{"compound": "low quartz (SiO2)", "system": "point defect Al(Si), charge 0, spin 1/2, about C1 symmetry, nucleus: O with 1 Si at 1.67 Å and 1 Al at 1.83 Å, with the most spin", "method": "DFT-HSE06", "remark": "HSE06, which gave the structure, may spread the hole too far", "p-orbital spin population in the atom's PAW sphere [electrons]": 0.576}